Task: estimate the DFT-HSE06 result for a neutral vacant Cu site (Va_Cu) (site 2 of 3) in tetragonal La2Cu4AlSn3 (P-4m2) (supercell size: 30 atoms).
Answer: density of states within about 0.4 eV of the Fermi level 0.349 states/eV per atom

Q: What does DFT-PBEsol give for a neutral In-on-Pd antisite in PdNiCuIn2 (P3m1) (30-atom cell)?
A: The density of states within about 0.4 eV of the Fermi level is 0.468 states/eV per atom.